Simulation summary

compound & space group & theory & result \\
\hline
V2NbB2C & P-3m1 & RPBE & ΔHf -0.46 eV/atom \\
Lu2Al2GeSi & Imm2 & PBEsol & average volume per atom 19.2 Å^3/atom \\